Simulation summary

cation-deficient wurtzite ZnO with 4.17% of cation sites vacant to compensate Ti on 4.17% of cation sites (stress-free, one quasi-random Zn44Ti2O48 cell, uniform polarization reversal through the layered hexagonal structure) was studied in r²SCAN+rVV10 (remark: this method missed its lab check; real films switch at far lower fields), where its forward intrinsic coercive field (maximum-slope estimate from the switching path) equals 10.4 MV/cm and its intrinsic coercive field from max. dE/dP along the path, backward switching equals 10.4 MV/cm.
Within HSE06 on r²SCAN geometries, an In atom (bonded to 6 O; to 5 O without the defect; 3.42 Å from the defect) at an O vacancy (charge +2; the missing O was bonded to 1 In and 3 Zn; nearest metals Zn at 2.3 Å, In at 2.4 Å, Zn at 2.8 Å, Zn at 2.9 Å and Zn at 3.0 Å) in amorphous In-Zn oxide (In:Zn = 1:2) (remark: such values missed their lab check, which had only other elements; a learned potential made the glass; the sign means little, as η is near 1) is found to have a C_Q(¹¹⁵In) of -295 MHz.
Within PBEsol at r²SCAN's lattice, B on Ga's site next to In on Ga's site in wurtzite GaN [P63mc] (charge 0, C1 symmetry, local vibrational mode: the 2nd highest of 7 found about its light atoms) (remark: the defect has a further local mode, which wasn't calculated; may lie within the host's longitudinal optical band) is found to have a harmonic vibrational frequency of 749 cm⁻¹.
A C atom (in C6H8Ru; bonded to H, 2 C and Ru; one of 4 alike) of reacted (benzene)(1,3-cyclohexadiene)ruthenium (split into C6H8Ru (on Mo and O) and C6H6 (with no bond to the surface)) on Mo(110)-(2×1) with 0.5 ML of O in threefold hollow sites (coverage 0.89 per nm²) was studied in r²SCAN ΔSCF on r²SCAN+rVV10 geometries (remark: not checked against measurements; other products may be lower), where its core-level C 1s binding-energy shift (relative to C bonded to H, 2 C and Ru in gaseous Ru(C6H6)(chd), a mean over 4 such atoms, after adding the adsorbate-free surface's work function) equals -0.05 eV, its initial-state part of the C 1s shift (relative to C bonded to H, 2 C and Ru in gaseous Ru(C6H6)(chd), a mean over 4 such atoms, after adding the adsorbate-free surface's work function) equals 1.89 eV and its final-state (screening) part of the C 1s shift (relative to C bonded to H, 2 C and Ru in gaseous Ru(C6H6)(chd), a mean over 4 such atoms, after adding the adsorbate-free surface's work function) equals -1.94 eV.